compound	space group	case	method	remark	result
calcium nitride chloride	R-3m, #166	p-type carriers	HSE06 + SOC	The holes are so heavy that they may hop rather than move in bands, which the calculation assumes	Seebeck coefficient at 600 K and a carrier concentration of 1e+18 cm⁻³ 904 uV/K; Seebeck coefficient at 600 K and a carrier concentration of 1e+19 cm⁻³ 705 uV/K; Seebeck coefficient at 600 K and a carrier concentration of 1e+20 cm⁻³ 507 uV/K; Seebeck coefficient at 600 K and a carrier concentration of 1e+21 cm⁻³ 308 uV/K
Ba(BF4)(PF6)	P-62m	holes	HSE06 + SOC	The holes are so heavy that they may hop rather than move in bands, which the calculation assumes	Seebeck coefficient at 600 K and a carrier concentration of 1e+18 cm⁻³ 848 uV/K; Seebeck coefficient at 600 K and a carrier concentration of 1e+19 cm⁻³ 650 uV/K; Seebeck coefficient at 600 K and a carrier concentration of 1e+20 cm⁻³ 452 uV/K; Seebeck coefficient at 600 K and a carrier concentration of 1e+21 cm⁻³ 254 uV/K
Y3TaO7 (yttrium tantalum oxide)	C222_1, #20	p-type carriers	r²SCAN + SOC	-	Seebeck coefficient at 600 K and a carrier concentration of 1e+18 cm⁻³ 697 uV/K; Seebeck coefficient at 600 K and a carrier concentration of 1e+19 cm⁻³ 499 uV/K; Seebeck coefficient at 600 K and a carrier concentration of 1e+20 cm⁻³ 305 uV/K; Seebeck coefficient at 600 K and a carrier concentration of 1e+21 cm⁻³ 138 uV/K
YScO3	Imma	holes	HSE06 + SOC	-	Seebeck coefficient at 600 K and a carrier concentration of 1e+18 cm⁻³ 630 uV/K; Seebeck coefficient at 600 K and a carrier concentration of 1e+19 cm⁻³ 432 uV/K; Seebeck coefficient at 600 K and a carrier concentration of 1e+20 cm⁻³ 242 uV/K; Seebeck coefficient at 600 K and a carrier concentration of 1e+21 cm⁻³ 99 uV/K
Bi4SeS5	C2/m, #12	electrons in the conduction band	HSE06 + SOC	-	Seebeck coefficient at 600 K and a carrier concentration of 1e+18 cm⁻³ -358 uV/K; Seebeck coefficient at 600 K and a carrier concentration of 1e+19 cm⁻³ -291 uV/K; Seebeck coefficient at 600 K and a carrier concentration of 1e+20 cm⁻³ -125 uV/K
Ba2WO3F4	Cc, #9	electrons in the conduction band	HSE06 + SOC	-	Seebeck coefficient at 600 K and a carrier concentration of 1e+18 cm⁻³ -748 uV/K; Seebeck coefficient at 600 K and a carrier concentration of 1e+19 cm⁻³ -549 uV/K; Seebeck coefficient at 600 K and a carrier concentration of 1e+20 cm⁻³ -350 uV/K; Seebeck coefficient at 600 K and a carrier concentration of 1e+21 cm⁻³ -144 uV/K
Y4Te3S4	C2/m, #12	electrons in the conduction band	r²SCAN + SOC	-	Seebeck coefficient at 600 K and a carrier concentration of 1e+18 cm⁻³ -678 uV/K; Seebeck coefficient at 600 K and a carrier concentration of 1e+19 cm⁻³ -480 uV/K; Seebeck coefficient at 600 K and a carrier concentration of 1e+20 cm⁻³ -287 uV/K; Seebeck coefficient at 600 K and a carrier concentration of 1e+21 cm⁻³ -94 uV/K
GaVO4	C2/m	holes	r²SCAN + SOC	-	Seebeck coefficient at 600 K and a carrier concentration of 1e+18 cm⁻³ 791 uV/K; Seebeck coefficient at 600 K and a carrier concentration of 1e+19 cm⁻³ 593 uV/K; Seebeck coefficient at 600 K and a carrier concentration of 1e+20 cm⁻³ 395 uV/K; Seebeck coefficient at 600 K and a carrier concentration of 1e+21 cm⁻³ 202 uV/K
Bi2TiO5	Pnma	holes	r²SCAN + SOC	-	Seebeck coefficient at 600 K and a carrier concentration of 1e+18 cm⁻³ 734 uV/K; Seebeck coefficient at 600 K and a carrier concentration of 1e+19 cm⁻³ 536 uV/K; Seebeck coefficient at 600 K and a carrier concentration of 1e+20 cm⁻³ 339 uV/K; Seebeck coefficient at 600 K and a carrier concentration of 1e+21 cm⁻³ 151 uV/K
HgZnS2 (mercury zinc sulfide)	P-4m2, #115	electrons in the conduction band	r²SCAN + SOC	-	Seebeck coefficient at 600 K and a carrier concentration of 1e+18 cm⁻³ -316 uV/K; Seebeck coefficient at 600 K and a carrier concentration of 1e+19 cm⁻³ -142 uV/K; Seebeck coefficient at 600 K and a carrier concentration of 1e+20 cm⁻³ -46 uV/K
Ga4TiO8 (gallium titanium oxide)	C2/m, #12	electrons in the conduction band	HSE06 + SOC	-	Seebeck coefficient at 600 K and a carrier concentration of 1e+18 cm⁻³ -700 uV/K; Seebeck coefficient at 600 K and a carrier concentration of 1e+19 cm⁻³ -502 uV/K; Seebeck coefficient at 600 K and a carrier concentration of 1e+20 cm⁻³ -307 uV/K; Seebeck coefficient at 600 K and a carrier concentration of 1e+21 cm⁻³ -117 uV/K
PtSi3As2	P1, #1	p-type carriers	HSE06 + SOC	-	Seebeck coefficient at 600 K and a carrier concentration of 1e+18 cm⁻³ 605 uV/K; Seebeck coefficient at 600 K and a carrier concentration of 1e+19 cm⁻³ 410 uV/K; Seebeck coefficient at 600 K and a carrier concentration of 1e+20 cm⁻³ 225 uV/K; Seebeck coefficient at 600 K and a carrier concentration of 1e+21 cm⁻³ 81 uV/K
magnesium hexafluorogermanate	R-3, #148	electrons in the conduction band	HSE06 + SOC	-	Seebeck coefficient at 600 K and a carrier concentration of 1e+18 cm⁻³ -524 uV/K; Seebeck coefficient at 600 K and a carrier concentration of 1e+19 cm⁻³ -327 uV/K; Seebeck coefficient at 600 K and a carrier concentration of 1e+20 cm⁻³ -147 uV/K
barium hexaboride	Pm-3m, #221	electrons in the conduction band	HSE06 + SOC	-	Seebeck coefficient at 600 K and a carrier concentration of 1e+18 cm⁻³ -213 uV/K; Seebeck coefficient at 600 K and a carrier concentration of 1e+19 cm⁻³ -303 uV/K; Seebeck coefficient at 600 K and a carrier concentration of 1e+20 cm⁻³ -134 uV/K
ZnAl2GeN4	I-42m, #121	electrons in the conduction band	r²SCAN + SOC	-	Seebeck coefficient at 600 K and a carrier concentration of 1e+18 cm⁻³ -420 uV/K; Seebeck coefficient at 600 K and a carrier concentration of 1e+19 cm⁻³ -228 uV/K; Seebeck coefficient at 600 K and a carrier concentration of 1e+20 cm⁻³ -79 uV/K
BaSrAg2P2 (barium strontium silver phosphide)	P-3m1, #164	electrons in the conduction band	HSE06 + SOC	-	Seebeck coefficient at 600 K and a carrier concentration of 1e+18 cm⁻³ -660 uV/K; Seebeck coefficient at 600 K and a carrier concentration of 1e+19 cm⁻³ -490 uV/K; Seebeck coefficient at 600 K and a carrier concentration of 1e+20 cm⁻³ -292 uV/K; Seebeck coefficient at 600 K and a carrier concentration of 1e+21 cm⁻³ -102 uV/K
Ca6Si2NF	Fm-3m, #225	p-type carriers	HSE06 + SOC	-	Seebeck coefficient at 600 K and a carrier concentration of 1e+18 cm⁻³ 524 uV/K; Seebeck coefficient at 600 K and a carrier concentration of 1e+19 cm⁻³ 331 uV/K; Seebeck coefficient at 600 K and a carrier concentration of 1e+20 cm⁻³ 154 uV/K; Seebeck coefficient at 600 K and a carrier concentration of 1e+21 cm⁻³ 51 uV/K
BOS	P1	holes	HSE06 + SOC	-	Seebeck coefficient at 600 K and a carrier concentration of 1e+18 cm⁻³ 581 uV/K; Seebeck coefficient at 600 K and a carrier concentration of 1e+19 cm⁻³ 384 uV/K; Seebeck coefficient at 600 K and a carrier concentration of 1e+20 cm⁻³ 196 uV/K; Seebeck coefficient at 600 K and a carrier concentration of 1e+21 cm⁻³ 68 uV/K
Yb4Mg4Fe3H22	P-43m	electrons	HSE06 + SOC	-	Seebeck coefficient at 600 K and a carrier concentration of 1e+18 cm⁻³ -678 uV/K; Seebeck coefficient at 600 K and a carrier concentration of 1e+19 cm⁻³ -480 uV/K; Seebeck coefficient at 600 K and a carrier concentration of 1e+20 cm⁻³ -291 uV/K; Seebeck coefficient at 600 K and a carrier concentration of 1e+21 cm⁻³ -131 uV/K
olivine-type CaYGaO4	-	electrons in the conduction band	HSE06 + SOC	-	Seebeck coefficient at 600 K and a carrier concentration of 1e+18 cm⁻³ -480 uV/K; Seebeck coefficient at 600 K and a carrier concentration of 1e+19 cm⁻³ -285 uV/K; Seebeck coefficient at 600 K and a carrier concentration of 1e+20 cm⁻³ -116 uV/K
CuVO4 (copper vanadium oxide)	Imma, #74	p-type carriers	HSE06 + SOC	-	Seebeck coefficient at 600 K and a carrier concentration of 1e+18 cm⁻³ 707 uV/K; Seebeck coefficient at 600 K and a carrier concentration of 1e+19 cm⁻³ 509 uV/K; Seebeck coefficient at 600 K and a carrier concentration of 1e+20 cm⁻³ 314 uV/K; Seebeck coefficient at 600 K and a carrier concentration of 1e+21 cm⁻³ 143 uV/K
SeO2	P42/mbc	electrons	r²SCAN + SOC	-	Seebeck coefficient at 600 K and a carrier concentration of 1e+18 cm⁻³ -681 uV/K; Seebeck coefficient at 600 K and a carrier concentration of 1e+19 cm⁻³ -483 uV/K; Seebeck coefficient at 600 K and a carrier concentration of 1e+20 cm⁻³ -289 uV/K; Seebeck coefficient at 600 K and a carrier concentration of 1e+21 cm⁻³ -124 uV/K
Hg4Se3S	Pmn2_1, #31	electrons in the conduction band	r²SCAN + SOC	The undoped crystal's own electrons and holes change the coefficient by 10 μV/K or more up to 10¹⁸ per cm³ at 300 K, up to 10¹⁹ at 600 K and up to 10¹⁹ at 900 K, and the second set's often at heavier doping and lower temperature too. Those values hang on the gap, and on giving electrons and holes the same relaxation time. r2SCAN usually makes a gap too narrow. HSE06 gives these bands a gap of 0.01 eV	Seebeck coefficient at 600 K and a carrier concentration of 1e+18 cm⁻³ -73 uV/K; Seebeck coefficient at 600 K and a carrier concentration of 1e+19 cm⁻³ -85 uV/K
LuAP	Imma, #74	p-type carriers	r²SCAN + SOC	-	Seebeck coefficient at 600 K and a carrier concentration of 1e+18 cm⁻³ 768 uV/K; Seebeck coefficient at 600 K and a carrier concentration of 1e+19 cm⁻³ 570 uV/K; Seebeck coefficient at 600 K and a carrier concentration of 1e+20 cm⁻³ 372 uV/K; Seebeck coefficient at 600 K and a carrier concentration of 1e+21 cm⁻³ 182 uV/K